Calculations on Sr3Fe2O4Cl2 (space group I4/mmm) with r²SCAN yield a bulk modulus of 74 GPa.
With MACE-MPA-0 (machine-learned potential), we obtain for rhombohedral Zn₂Rh₃ (space group R3̄m) a bulk modulus of 135 GPa.
With PET-OMAD-S (machine-learned potential), we obtain for tetragonal AlAg₈ (space group I4/mmm) a bulk modulus of 114 GPa.
Calculations on tetragonal CdSrK₂Sb₂ (space group P4̄m2) with PET-OMAD-S (machine-learned potential) yield a bulk modulus of 20 GPa.
Calculations on YTlSe2 (space group R-3m) with PET-OMat-S (machine-learned potential) yield a bulk modulus of 40 GPa.
Calculations on tetragonal AlCo₅ (space group P4/mmm) with PET-OMat-S (machine-learned potential) yield a bulk modulus of 177 GPa.
Calculations on tetragonal SnPt₂Ca₅ (space group I4/mcm) (at the lattice parameters of Sr₅Pt₂Sn) with GGA-PBEsol yield a bulk modulus of 19 GPa.
Calculations on monoclinic Ni₂PtFe₂Mn (space group C2/m) with PET-OMat-S (machine-learned potential) yield a bulk modulus of 116 GPa.
Calculations on hexagonal ZnNaP (space group P6̄m2) with optB88-vdW yield a bulk modulus of 41 GPa.
With PET-OMat-S (machine-learned potential), we obtain for elpasolite cesium sodium scandium chloride a bulk modulus of 18 GPa.
With GGA-PBEsol, we obtain for hexagonal Zn₃Ga₂RuLu₃ (space group P6̄2m) a bulk modulus of 93 GPa.
With GGA-PBEsol, we obtain for orthorhombic W₄TaZrV₂Si₄ (space group Amm2) a bulk modulus of 236 GPa.
Calculations on tetragonal YLaBa₈S₁₀ (space group P4) with MACE-MPA-0 (machine-learned potential) yield a bulk modulus of 41 GPa.
Calculations on RhPS (space group Pmn21) with GGA-PBEsol yield a bulk modulus of 179 GPa.
Calculations on antiperovskite InSc₃N with rev-vdW-DF2 yield a bulk modulus of 109 GPa.
Calculations on cubic Na₆PO₅Br (space group F4̄3m) with MACE-MPA-0 (machine-learned potential) yield a bulk modulus of 44 GPa.